Simulation summary

Crystal	Symmetry	System	Functional	Remark	Density of states within about 0.2 eV of the Fermi level [states/eV per atom]	Spin polarisation near the Fermi level [%]	Largest spin moment on one atom [μB]
CrTiHfN<sub>3</sub>	P3m1	(0001) plane strained biaxially by +2%	LAK	doubtful	0.347	-13.62	2.397